otherwise bare Si(001)-2×1 with one C atom in the nearest like top site that isn't bonded to the site, reaction SiH3* → SiH2* + H* (decomposition of an adsorbed fragment; the group's H moves to a surface Si atom that is three or more bonds from its site, and its Si atom bonds to a surface Si atom that is bonded to its site) at the two atoms of one dimer (Si-SiH3 and Si-H), 2.36 nm² cell
functional: HSE06-D3(BJ)//r2SCAN+rVV10
remark: r2SCAN+rVV10 missed its lab check on barriers; a bare dimer is flat rather than buckled in some state; a lower path may exist; a spin crossing wasn't calculated; a structure isn't fully relaxed; its electronic state is in doubt
barrier height: 1.12 eV

ligand-exchange pathway from CuI + AlH₃ to CuH + AlH₂I in the gas phase
functional: collision-limit rate theory on r2SCAN-D4//ωB97X-D3(BJ)
remark: not checked against measurements; no saddle was found, and the real rate may be far lower; the pair may be trapped as a complex
log10 of an upper limit on the rate constant (cm³ molecule⁻¹ s⁻¹) at 100 °C in the high-pressure limit: -9.6
log10 of an upper limit on the rate constant (cm³ molecule⁻¹ s⁻¹) at 200 °C in the high-pressure limit: -9.5
log10 of an upper limit on the rate constant (cm³ molecule⁻¹ s⁻¹) at 300 °C in the high-pressure limit: -9.5
log10 of an upper limit on the rate constant (cm³ molecule⁻¹ s⁻¹) at 400 °C in the high-pressure limit: -9.4

Ti (P63/mmc), slip by 1/3[1-100] on (0001), under 3% compressive strain along the plane's normal, counting the work against that constant stress
functional: DFT-r2SCAN
remark: not checked against measurements; this method probably overstates the magnetism
unstable stacking fault energy γ_usf with relaxation only normal to the slip plane: 516 mJ/m²
normalized displacement at the GSFE curve maximum, with atoms relaxed only normal to the fault plane: 0.7
maximum restoring stress, relaxation along the plane normal only: 7.38 GPa
generalized stacking fault energy (GSFE) at the end of the slip path, relaxed only normal to the fault plane: 395 mJ/m²

β-silicon nitride (P6₃/m), silicon interstitial (Siᵢ), charge -3, spin 1/2, about C3h symmetry, nucleus: Si with 4 N at 1.81 to 1.94 Å and 1 Si at 2.34 Å, 2.34 Å from the atom with the most spin, mean of 3 alike
functional: DFT-HSE06
net unpaired spin inside the atomic Voronoi polyhedron: -0.005 electrons
s-projected spin magnetization within the atom's PAW sphere: -0.003 electrons
spin-up minus spin-down p occupation in the atom's PAW sphere: -0.007 electrons

a shorted capacitor of wurtzite ZnO (0001) between Ir(111) electrodes, 8 cation planes thick, fcc Ir strained to fit the film, abrupt single-domain model
functional: PBEsol on r2SCAN+rVV10 geometries
remark: the same calculation in r2SCAN+rVV10 missed its lab check; carriers spilled into the film in r2SCAN+rVV10, so barriers and fields reflect a pinned band edge, not the interface; includes any change in the interface's bonding
change in electron barrier height on polarisation reversal (pointing away from the electrode minus towards it): -0.81 eV

the reaction CH2NH2* → CH2* + NH2* on Al/Rh-terminated RhAl(110)
functional: optB88-vdW//rev-vdW-DF2
remark: not checked against measurements
reaction energy relative to isolated adsorbed species, without coadsorbate interactions: 0.17 eV

gas-phase reaction Ru(EtCp)Me(CO)2 + SiH4 → Ru(EtCp)H(CO)2 + SiH3Me
functional: ωB97M-V//PBE0-D3(BJ)
remark: not checked against measurements; oxidative addition wasn't searched
one-step activation enthalpy at 298 K relative to the separated reactants: 223.2 kJ mol⁻¹
one-step Gibbs free energy barrier at 298 K and 1 bar relative to the separated reactants: 265 kJ mol⁻¹
one-step Gibbs free energy barrier at 500 K and 1 bar relative to the separated reactants: 296 kJ mol⁻¹
one-step Gibbs free energy barrier at 700 K and 1 bar relative to the separated reactants: 327 kJ mol⁻¹

reaction of Ti(OH)₃–OTi(OH)₃ (model compound for TiO₂) with HF and the H₃O⁺ ion that cleaves the Ti–O linkage in water, 3 further explicit waters, etchant at 1 mol/L, its parts already together, a path on which the metal first binds the new group
functional: PBE0-D3(BJ)/SMD//B3LYP-D4
remark: this method missed its lab check; includes the metal's uptake of water; the metal may hold too few waters; forms with a further bridge, which can be much lower, were left out
G(product complex) − G(separated reactants) at 25 °C: -17.6 kJ mol⁻¹

amorphous Ga-Zn oxide (Ga:Zn = 2:1), O atom (bonded to 2 Ga and 1 Zn at 1.83 to 1.94 Å), defect-free, quenched sample 2
functional: LAK on r2SCAN geometries
remark: such values missed their lab check; a learned potential made the glass
oxygen-17 quadrupolar coupling C_Q: 2.80 MHz

antipolar Pbca-HfO₂ with 12.5% of the host cations replaced by gadolinium and 12.5% by tantalum, stress-free, one quasi-random Hf24Gd4Ta4O64 cell
functional: r2SCAN+rVV10
effective coordination number of oxygen: 3.3
mean bond length around O: 2.131 Å

S-substituted amorphous InGaZnO₄ (12.0 O/nm² replaced, initially bare surface), 1.16 nm² cell
functional: HSE06//r2SCAN+rVV10
remark: a rebuilt layer, which a real surface needn't reach; one patch of a glass that a learned potential made; the slab may be too thin
energy of the highest occupied electronic state in the slab's upper half, with the vacuum level at zero: -7.20 eV
conduction band minimum of the slab's upper half relative to vacuum: -3.88 eV

amorphous In-Ga-Zn-O (In:Ga:Zn = 1:3:6), O atom (bonded to 3 Ga; 2.83 Å from the defect) at an O vacancy holding one H (charge -1; as H on metal; the missing O was bonded to 1 Ga and 3 Zn; nearest metals Ga at 1.7 Å, Zn at 2.0 Å, Zn at 2.7 Å, Zn at 3.1 Å and Zn at 3.2 Å)
functional: DFT-r2SCAN
remark: such values missed their lab check; a learned potential made the glass; it may ionize in a larger cell; metals trap two of the electrons, and in HSE06 such forms are almost never as stable as charge +1
oxygen-17 quadrupolar coupling C_Q: 5.30 MHz
ηQ: 0.71

Pca2_1 ZrO₂:(Y,Sc) with 3.12% Y and 3.12% Sc on the cation sublattice and 1.56% charge-compensating V_O on the O sublattice, stress-free, one quasi-random Zr30YScO63 cell, single domain, axis 1 the long one and 3 along the polarization as counted from fluorite
functional: r2SCAN+rVV10
remark: not checked against measurements
elastic stiffness C44: 81 GPa
elastic stiffness C55: 81 GPa
elastic stiffness C66: 114 GPa

aqueous cleavage of the Si-H bond of Si(OSiH3)3-H (a cluster model of silicon's native oxide) by acid hydrolysis with H3O⁺, 3 further explicit waters, etchant at 1 mol/L, associative path
functional: B3LYP-D4/C-PCM
remark: this method missed its lab check; probably too high, as the hydronium must stay beside the bond
free-energy increase ΔG at 25 °C between the two states identified by ωB97M-V as setting the barrier: 154.5 kJ mol⁻¹

an isolated pair of neutral C and S atoms, lowest electronic state found, head-on collision, by centre-of-mass energy
functional: scalar-relativistic ωB97M-V
remark: not checked against measurements
classical turning point at 1000 eV: 0.3022 Å

regular-density glassy SiO₂ (structure created by bond switching), one Kr atom, at one cell's lowest site, centred 3.2 Å from the nearest atom of the undisturbed glass, closest contact Kr to O 3.24 Å
functional: PBE0-D3(BJ) on r2SCAN+rVV10 geometries
remark: not checked against measurements; the glass is a bond-switching model
dissolution energy (referenced to the free gas, negative if favorable): -0.28 eV

surface reaction CH₃CN_ads → CH₂CN_ads + H_ads on NiSi(111), Ni/Si termination
functional: r2SCAN+rVV10//rev-vdW-DF2
remark: not checked against measurements
reaction energy relative to isolated adsorbed species, without coadsorbate interactions: -0.25 eV

2H-aluminum nitride, oxygen atom occupying a nitrogen lattice site (O_N), charge 0, spin 1/2, about Cs symmetry, nucleus: Al with 4 N at 1.89 to 1.92 Å, 2.95 Å from the atom with the most spin
functional: DD-PBE0 on HSE06 geometries
remark: this charge is never the stable one
quadrupole coupling constant CQ(²⁷Al): -2.55 MHz
net unpaired spin inside the atomic Voronoi polyhedron: 0.056 electrons

reaction Rh(Cp)* + O* → Rh(cyclo[CCHCHCHCH])* + OH* on Rh(111)
functional: rev-vdW-DF2
remark: this method puts whole depositions too far uphill
reaction energy relative to isolated adsorbed species, without coadsorbate interactions: 0.21 eV

O–N bond scission in adsorbed NO on Mo(110) with an O precoverage of 10.7 × 10^14 cm⁻², 1.12 nm² cell
functional: rev-vdW-DF2
remark: this method missed its lab check on clean surfaces' barriers; the layer rearranges into a higher form than its reference, and a lower one may exist; the layer has a lower arrangement that the search missed; the barrier may be too high, as the path starts above the reactants' lowest state; no saddle was found on the path
barrier along the proposed path, relative to the adsorbed reactant: 0.36 eV
peak energy of the proposed pathway relative to the adsorbed products at infinite separation: 3.54 eV

Cu_3 cluster on NH₂/H-terminated Si(100)-(2×1) (one NH₂ and one H per dimer, all NH₂ on the same side of the dimer row), lowest form found, unreacted with the surface
functional: DFT-PBEsol
remark: the same calculation in r2SCAN+rVV10 missed its lab check; an atom lies within the surface; may include a change of the surface itself; includes the cost of raising sunken adatoms to the surface; rests on an intact structure that is metastable against reacting with the surface; the flat form may be barely stable, or a saddle
binding energy per atom relative to isolated adatoms (positive = bound): 0.46 eV
E_(N−1) + E1 − EN (adsorbed clusters and isolated adatom): 0.92 eV

an isolated pair of neutral Br and Pd atoms, lowest electronic state found, head-on collision, by centre-of-mass energy
functional: scalar-relativistic PBE0
remark: not checked against measurements
classical turning point at 1000 eV: 0.649 Å
classical turning point at 3000 eV: 0.4645 Å

Ag at the Σ11 (332)[1-10] symmetric tilt grain boundary in fcc Cu, one solute atom per 1.20 nm²
functional: RPBE
remark: the same calculation in r2SCAN missed its lab check
minimum segregation energy over all sites, relative to a substitutional site in bulk Cu (negative if bound): -0.39 eV

HfO₂ (polar orthorhombic, No. 29) doped with Sc on 3.12% of cation sites and H on 1.56% of anion sites, stress-free, one quasi-random Hf31ScO63H cell
functional: r2SCAN+rVV10
remark: not checked against measurements
unit-cell parameter a: 5.226 Å
b-axis length: 5.017 Å
cell parameter c: 5.045 Å

a shorted capacitor of polar (Pca21) Hf0.5Zr0.5O2 (001) between C-ended TaC(111) electrodes, 8 cation planes thick, ordered alloy, rock-salt TaC strained to fit the film, single domain, polarization counted from cubic fluorite, at the interface that the polarization points toward
functional: r2SCAN+rVV10
remark: not checked against measurements; an electrode reconstructed; an interface reacted; the film reconstructed here
interfacial O–C contact density (O in the film, C in the electrode): 2.5 per nm²
minimum distance between O in the film and C in the electrode: 1.37 Å
average contact length d_avg from oxygen in the film to carbon in the electrode: 1.37 Å
interfacial O–Ta contact density (O in the film, Ta in the electrode): 7.6 per nm²
minimum distance between O in the film and Ta in the electrode: 2.06 Å
average contact length d_avg from oxygen in the film to tantalum in the electrode: 2.09 Å

solid Al(C2H6Te)Cl3 (C2H6Te has SMILES C[Te]C), molecular crystal, space group Pbcm, 4 formula units per primitive cell
functional: PBE0-D4//rev-vdW-DF2
remark: the same calculation in rev-vdW-DF2 missed its lab check on differences between like compounds; melting and decomposition are ignored; this method overstates metal-organics' vapor pressures, on average over tenfold
log10 of the vapor pressure in Pa at 25 °C: -1.2
log10 of the vapor pressure in Pa at 50 °C: 0.2
log10 of the vapor pressure in Pa at 100 °C: 2.3
log10 of the vapor pressure in Pa at 150 °C: 3.9
T_sub at a vapor pressure of 1 Torr: 369 K

vacuum-separated HfO₂ (001) slab containing 6 cation layers and constructed from the monoclinic structure (space group P21/c), 2×1 cell, bare
functional: r2SCAN+rVV10
remark: the same calculation in HSE06 missed its lab check; the k-mesh can miss a band edge
bulk-referenced ionization potential (average of the two surfaces): 7.78 eV

wurtzite cadmium sulphide, tantalum atom occupying a cadmium lattice site (Ta_Cd)
functional: DD-RSH-CAM
remark: spin-orbit coupling matters here, and is left out; less sure for a partly filled d or f shell
(+3/+2) defect level above the top of the valence band: 1.23 eV
(+3/+2) defect level below the bottom of the conduction band: 1.58 eV
(+2/+1) defect level above the top of the valence band: 1.74 eV
(+2/+1) defect level below the bottom of the conduction band: 1.07 eV

process H₂O + Si(SiH₃)₂(OSiH₃)₂ → Si(OH)(SiH₃)(OSiH₃)₂ + SiH₄ in the aqueous phase, undissociated molecules at 1 mol/L in pure water, no explicit solvent
functional: ωB97M-V/C-PCM//B3LYP-D4
remark: checked against only a few measurements
free-energy change ΔG from reactants to products at 25 °C: -132.5 kJ mol⁻¹

surface reaction AlHCl_ads → AlH_ads + Cl_ads on NiAl(110), Al/Ni termination
functional: rev-vdW-DF2
remark: this method puts whole depositions too far uphill
reaction energy relative to isolated adsorbed species, without coadsorbate interactions: 0.60 eV

isolated Ti atom on unsupported graphene with a 21.8° tilt GB made up of five- and seven-membered rings
functional: RPBE on r2SCAN+rVV10 geometries
remark: the same calculation in r2SCAN+rVV10 missed its lab check
binding energy at the most stable site, relative to the free atom (positive = bound): 2.15 eV
transition-state energy for penetration relative to the free atom: 1.88 eV
energy at the most stable site relative to an adatom on the pristine sheet: -1.02 eV
transition-state energy for passing through the sheet, relative to an adatom on the pristine sheet: 3.01 eV

Pr-doped monoclinic ZrO₂ (P21/c) with Pr on 6.25% of cation sites and charge-compensating vacancies on 1.56% of O sites, stress-free, one quasi-random Zr30Pr2O63 cell
functional: r2SCAN+rVV10
remark: not checked against measurements
direction-averaged optical permittivity: 4.86